Computed values

formula, symmetry, case, theory, remark, net μ_spin per cell [Bohr magnetons], largest atomic spin magnetic moment [Bohr magnetons]
chalcopyrite ZnSnAs2, I-42d, "Re substituting for Sn, 1 in 8", DFT (r2SCAN), -, 1, 0.580
NaICl₂, #194, "Se incorporated on the I sublattice (Se_I), 1 in 8", DFT (r2SCAN), -, 1, 0.535
In3GaN4, P-4m2, "neutral N interstitial, 32-atom cell", GAM, "doubtful: the moment doesn't fit the electron count, so bands are partly filled on this k-mesh", 1.113, 0.335
CsRbTeF6, P3, "neutral F vacancy (2-fold site), 27-atom cell", DFT (PBEsol), -, 1, 0.221